Calculated properties

BiOF₂ (P-1, No. 2) was studied in the Bethe-Salpeter equation (on r2SCAN's bands), where its lowest singlet exciton binding energy from the Bethe–Salpeter equation equals 0.648 eV, its exciton singlet–triplet splitting equals 286.9 meV, its lowest bright exciton oscillator strength for optimally polarised light equals 6.8 per nm³, its total oscillator strength density of the lowest-lying bright exciton equals 2.27 per nm³, its energy difference ΔE between the first non-dark singlet state and the lowest singlet state equals 0.000 meV and its splitting between the lowest singlet and the lowest bright exciton equals 0.000 meV.